First-principles data

Zn on In's site in bixbyite In2O3 (Ia-3) (C2-symmetric In site, charge +3, 2 unpaired electrons, no free-carrier scattering, 1e20 defects/cm³) was studied in r2SCAN + T-matrix and Boltzmann transport (remark: this method missed its lab check on dopants that give free carriers; the defect's scattering is probably a little low; leaves out scattering by the defect's spin or reorientation; rough, as an atom is too loosely held to be harmonic; sensitive to a small gap between the defect's levels), where its relative reduction in κ_ph (300 K) equals 40 % and its 300 K thermal resistivity rise due to defects equals 49 m K/kW.